Compound	Case	Method	Remark	Result
gallium zinc oxide (amorphous, 1 Ga per 5 Zn)	O atom (bonded to 4 Zn; 2.70 Å from the defect) at interstitial H (charge -1; as H on metal; nearest metals Zn at 1.8 Å, Zn at 1.8 Å, Zn at 2.6 Å, Zn at 2.8 Å and Zn at 2.8 Å)	HSE06 on r2SCAN geometries	such values missed their lab check; a learned potential made the glass; usually not the lowest form at this charge	quadrupole coupling C_Q of ¹⁷O 2.67 MHz
amorphous In-Ga-Zn-O (In:Ga:Zn = 3:2:1)	O atom (bonded to 3 In and 1 Ga at 1.99 to 2.28 Å), defect-free, quenched sample 8	r2SCAN with semicore states	such values missed their lab check; a learned potential made the glass; the sign means little, as η is near 1	quadrupole coupling C_Q of ¹⁷O -3.13 MHz
indium gallium oxide (amorphous, 1 In per 1 Ga)	O atom (bonded to 1 In and 2 Ga; 3.56 Å from the defect) at interstitial H (charge -1; as a hydroxyl; nearest metals Ga at 2.4 Å, In at 2.7 Å, In at 2.8 Å, Ga at 3.0 Å and Ga at 3.1 Å)	LAK on r2SCAN geometries	such values missed their lab check; a learned potential made the glass; it may ionize in a larger cell; metals trap two of the electrons, and in HSE06 such forms are almost never as stable as charge +1	quadrupole coupling C_Q of ¹⁷O 4.18 MHz
indium gallium oxide (amorphous, 3 In per 1 Ga)	O atom (bonded to 3 In and 1 Ga at 1.93 to 2.46 Å), defect-free, quenched sample 6	r2SCAN with semicore states	such values missed their lab check; a learned potential made the glass; the sign means little, as η is near 1	quadrupole coupling C_Q of ¹⁷O -3.00 MHz
gallium zinc oxide (amorphous, 2 Ga per 1 Zn)	O atom (bonded to 3 Ga and 1 Zn; to 2 Ga and 1 Zn without the defect; 3.51 Å from the defect) at an O vacancy (charge +2; the missing O was bonded to 2 Ga and 1 Zn; nearest metals Zn at 2.2 Å, Ga at 2.9 Å, Ga at 3.4 Å, Ga at 3.4 Å and Zn at 3.4 Å)	HSE06 on r2SCAN geometries	such values missed their lab check; a learned potential made the glass; includes a lasting rearrangement of the glass	quadrupole coupling C_Q of ¹⁷O 2.42 MHz
Ga2O3 in the amorphous phase	O atom (bonded to 3 Ga; 3.88 Å from the defect) at an O vacancy (charge 0; the missing O was bonded to 4 Ga; nearest metals Ga at 1.2 Å, Ga at 1.7 Å, Ga at 2.2 Å, Ga at 2.5 Å and Ga at 3.5 Å)	LAK on r2SCAN geometries	such values missed their lab check; a learned potential made the glass	quadrupole coupling C_Q of ¹⁷O 3.96 MHz
amorphous In-Ga-Zn-O (In:Ga:Zn = 5:1:6)	O atom (bonded to 3 In and 1 Zn; 3.06 Å from the defect) at an O vacancy holding one H (charge -1; as H on metal; the missing O was bonded to 2 In and 2 Zn; nearest metals Zn at 1.8 Å, In at 1.9 Å, In at 1.9 Å, Zn at 2.5 Å and Zn at 3.1 Å)	LAK on r2SCAN geometries	such values missed their lab check; a learned potential made the glass; the structure isn't a minimum in HSE06; metals trap two of the electrons, and in HSE06 such forms are almost never as stable as charge +1	quadrupole coupling C_Q of ¹⁷O -1.78 MHz
gallium zinc oxide (amorphous, 5 Ga per 1 Zn)	O atom (bonded to 3 Ga; 3.14 Å from the defect) at an O vacancy (charge 0; the missing O was bonded to 1 Ga and 2 Zn; nearest metals Ga at 1.5 Å, Zn at 1.6 Å, Zn at 2.5 Å, Ga at 3.2 Å and Ga at 3.5 Å)	DFT-r2SCAN	such values missed their lab check; a learned potential made the glass	quadrupole coupling C_Q of ¹⁷O 5.91 MHz; field-gradient asymmetry η 0.47
indium zinc oxide (amorphous, 5 In per 1 Zn)	O atom (bonded to 4 In; 2.73 Å from the defect) at an O vacancy (charge +2; the missing O was bonded to 4 In; nearest metals In at 2.4 Å, In at 2.4 Å, In at 2.5 Å, In at 2.6 Å and Zn at 3.7 Å)	HSE06 on r2SCAN geometries	such values missed their lab check; a learned potential made the glass	quadrupole coupling C_Q of ¹⁷O -2.46 MHz
InGaZnO4 in a low-density amorphous state at 5.24 g/cm³	O atom (bonded to 1 Ga and 2 Zn; 3.13 Å from the defect) at interstitial H (charge -1; as a hydroxyl; nearest metals Zn at 2.5 Å, Zn at 2.6 Å, In at 2.8 Å, Ga at 2.9 Å and Zn at 3.1 Å)	LAK on r2SCAN geometries	such values missed their lab check; a learned potential made the glass; the structure isn't a minimum in HSE06; metals trap two of the electrons, and in HSE06 such forms are almost never as stable as charge +1	quadrupole coupling C_Q of ¹⁷O 4.36 MHz
amorphous In-Zn oxide (In:Zn = 1:3)	O atom (bonded to 4 Zn; 3.14 Å from the defect) at an O vacancy holding one H (charge -1; as H on metal; the missing O was bonded to 1 In and 3 Zn; nearest metals Zn at 1.9 Å, Zn at 2.0 Å, Zn at 2.1 Å, In at 2.2 Å and Zn at 3.1 Å)	LAK on r2SCAN geometries	such values missed their lab check; a learned potential made the glass; it may ionize in a larger cell; metals trap two of the electrons, and in HSE06 such forms are almost never as stable as charge +1	quadrupole coupling C_Q of ¹⁷O -2.42 MHz
amorphous In-Ga-Zn-O (In:Ga:Zn = 1:1:4)	O atom (bonded to 1 Ga and 2 Zn; 2.54 Å from the defect) at an O vacancy with one H 3.6 Å away (charge -1; as H on metal; the missing O was bonded to 2 In and 2 Zn; the metals nearest to the vacant site are In at 1.8 Å, In at 2.1 Å, Zn at 2.3 Å, Zn at 2.4 Å and In at 3.5 Å)	HSE06 on r2SCAN geometries	such values missed their lab check; a learned potential made the glass; it may ionize in a larger cell; metals trap two of the electrons, and in HSE06 such forms are almost never as stable as charge +1	quadrupole coupling C_Q of ¹⁷O 5.07 MHz
amorphous In-Ga-Zn-O (In:Ga:Zn = 5:1:3)	O atom (bonded to 2 In and 1 Zn; 2.96 Å from the defect) at an O vacancy holding one H (charge -1; as H on metal; the missing O was bonded to 2 In and 2 Zn; nearest metals In at 1.6 Å, In at 2.0 Å, Zn at 2.1 Å, Zn at 3.2 Å and Zn at 3.5 Å)	LAK on r2SCAN geometries	such values missed their lab check; a learned potential made the glass; metals trap two of the electrons, and in HSE06 such forms are almost never as stable as charge +1; the sign means little, as η is near 1	quadrupole coupling C_Q of ¹⁷O -2.93 MHz
amorphous In-Ga-Zn oxide (In:Ga:Zn = 1:4:1)	O atom (bonded to 3 Ga; 3.95 Å from the defect) at an O vacancy (charge +2; the missing O was bonded to 1 Ga and 2 Zn; nearest metals Ga at 2.2 Å, Zn at 2.4 Å, Zn at 2.6 Å, Ga at 3.2 Å and Ga at 3.5 Å)	HSE06 on r2SCAN geometries	such values missed their lab check; a learned potential made the glass; includes a lasting rearrangement of the glass	quadrupole coupling C_Q of ¹⁷O 5.97 MHz
indium gallium oxide (amorphous, 2 In per 1 Ga)	O atom (of a hydroxyl; neighbours Ga at 1.93 Å (which has 5 O), In at 2.21 Å (6 O), Ga at 2.34 Å (5 O); H at 0.983 Å; 0.98 Å from the defect) at interstitial H (charge +1; as a hydroxyl; nearest metals Ga at 2.4 Å, In at 2.6 Å, Ga at 2.8 Å, Ga at 2.9 Å and In at 3.0 Å)	DFT-r2SCAN	such values missed their lab check; a learned potential made the glass; the sign means little, as η is near 1	quadrupole coupling C_Q of ¹⁷O -5.24 MHz; field-gradient asymmetry η 1
amorphous In-Ga-Zn-O (In:Ga:Zn = 1:2:1)	O atom (bonded to 2 In and 2 Ga; to 2 In and 1 Ga without the defect; 3.05 Å from the defect) at an O vacancy with two H 2.2 and 4.7 Å away (charge +2; as one H on metal and a hydroxyl; the missing O was bonded to 2 In, 1 Ga and 1 Zn; the metals nearest to the vacant site are Zn at 2.0 Å, Ga at 2.1 Å, In at 2.5 Å, In at 2.9 Å and Ga at 3.2 Å)	HSE06 on r2SCAN geometries	such values missed their lab check; a learned potential made the glass	quadrupole coupling C_Q of ¹⁷O -3.58 MHz